DFT results

crystal, space group, system, functional, K0 [GPa]
FeMn2Ni, "P4/mmm, No. 123", cell parameters taken from FePt2Ni, MACE-MPA-0 (machine-learned potential), 56